Simulation summary

- pristine W(110), Mo(C6H6)2 adsorbed, 1.13 nm² supercell, gas pressure 10 Pa: transition-state theory on rev-vdW-DF2//r²SCAN+rVV10 (remark: this method missed its lab check on desorption; a structure isn't fully relaxed; crowded by its periodic images; the adsorbed molecule has a nearly broken bond) log10 of the equilibrium fractional coverage by the intact molecule, ignoring reactions (250 °C) 0.0
- bare Mo(110), MoO2Cl2 adsorbed on a full inhibitor layer of (dimethylamino)trimethylsilane (bound by SiMe3(NMe2) → SiC5H14N* + ½ H2; 2.0 per nm²), 1.54 nm² cell, gas at 10 Pa: transition-state theory on rev-vdW-DF2//r²SCAN+rVV10 (remark: not checked against measurements; with estimated vibrations) log10 of the equilibrium fractional coverage by the intact molecule, ignoring reactions (400 °C) -3.6
- amorphous Si3N4 with 4.3 NH2 and 4.3 NH per nm², Mo(C6H6)2 adsorbed on a full inhibitor layer of acetic acid (bound by AcOH + NH2* → C2H3O2* + NH3; 4.3 per nm²), 1.16 nm² cell, gas at 10 Pa: transition-state theory on r²SCAN+rVV10 (remark: not checked against measurements; a structure isn't fully relaxed; one patch of a glass that a learned potential made; the slab has a lower form; with estimated vibrations) log10 of the equilibrium fractional coverage by the intact molecule, ignoring reactions (250 °C) -6.2
- pristine Ru(0001), (cyclopentadienyl)tris(dimethylamido)hafnium adsorbed on a full inhibitor layer of butylamine (bound by BuNH2 → C4H10N* + ½ H2; 2.5 per nm²), 1.57 nm² supercell, gas pressure 10 Pa: transition-state theory on optB88-vdW//r²SCAN+rVV10 (remark: not checked against measurements; with estimated vibrations) log10 of the equilibrium fractional coverage by the intact molecule, ignoring reactions (250 °C) -5.6
- a-SiO2 with an OH site density of 4.1 sites/nm², RuO4 adsorbed on a full inhibitor layer of CF3COOH (bound by CF3COOH + OH* → C2O2F3* + H2O; 3.4 per nm²), 1.45 nm² supercell, gas pressure 10 Pa: transition-state theory on r²SCAN+rVV10 (remark: not checked against measurements; one patch of a glass that a learned potential made; the slab has a lower form; with estimated vibrations) log10 of the equilibrium fractional coverage by the intact molecule, ignoring reactions (250 °C) -7.8
- pristine Cu(111), MoCl5 adsorbed on a full inhibitor layer of butylphosphonic acid (bound by BuPO3H2 → PC4H10O3* + ½ H2; 5.4 per nm²), 1.48 nm² supercell, gas pressure 10 Pa: transition-state theory on rev-vdW-DF2//r²SCAN+rVV10 (remark: not checked against measurements; the adsorbed precursor is ionized, so this holds only at about one per cell; with estimated vibrations) log10 of the equilibrium fractional coverage by the intact molecule, ignoring reactions (400 °C) -8.2
- a-Al2O3 with an OH site density of 7.2 sites/nm², MoCl5 adsorbed on a full inhibitor layer of dichlorodimethylsilane (bound by SiMe2Cl2 + H* → SiC2H6Cl* + HCl; 3.6 per nm²), less one molecule per cell,, 1.11 nm² supercell, gas pressure 10 Pa: transition-state theory on rev-vdW-DF2//r²SCAN+rVV10 (remark: not checked against measurements; one patch of a glass that a learned potential made; the slab has a lower form; with estimated vibrations) log10 of the equilibrium fractional coverage by the intact molecule, ignoring reactions (400 °C) -9.4
- clean TiN(100), MoCl5 adsorbed on a full inhibitor layer of acetic acid (bound by AcOH → C2H3O2* + ½ H2; 5.6 per nm²), 1.78 nm² supercell, gas pressure 10 Pa: transition-state theory on optB88-vdW//r²SCAN+rVV10 (remark: not checked against measurements; each molecule is taken to wait as the bound ion; the adsorbed precursor is ionized, so this holds only at about one per cell; with estimated vibrations) log10 of the equilibrium fractional coverage by the intact molecule, ignoring reactions (400 °C) -0.9
- amorphous HfO2 with 6.7 OH per nm², trichloro(cyclopentadienyl)hafnium adsorbed on a full inhibitor layer of (dimethylamino)trimethylsilane (bound by SiMe3(NMe2) + H* → SiC3H9* + C2H7N; 2.5 per nm²), less one molecule per cell,, 1.19 nm² cell, gas at 10 Pa: transition-state theory on r²SCAN+rVV10 (remark: not checked against measurements; one patch of a glass that a learned potential made; with estimated vibrations) log10 of the equilibrium fractional coverage by the intact molecule, ignoring reactions (250 °C) -3.2
- a-TiO2 with an OH site density of 4.1 sites/nm², tetrakis(dimethylamido)hafnium adsorbed on a full inhibitor layer of acetylacetone (enol) (bound by Hacac + OH* → C5H7O2* + H2O; 2.0 per nm²), less one molecule per cell,, 1.46 nm² supercell, gas pressure 10 Pa: transition-state theory on r²SCAN+rVV10 (remark: not checked against measurements; one patch of a glass that a learned potential made; with estimated vibrations) log10 of the equilibrium fractional coverage by the intact molecule, ignoring reactions (250 °C) -3.5
- Cu2O(100) with 5.6 bridging OH per nm² (a model of copper's native oxide), carrying the product of Ru(EtCp)2 → C14H17Ru* + H* (by C-H scission, and then H2O leaves to the gas, taking the surface's OH with it), H2 adsorbed, 1.43 nm² supercell, gas pressure 10 Pa: transition-state theory on r²SCAN+rVV10 (remark: not checked against measurements; the precursor's own reaction is doubtful; the reference surface relaxed to a lower form) log10 of the equilibrium fractional coverage by the intact molecule, ignoring reactions (250 °C) -7.9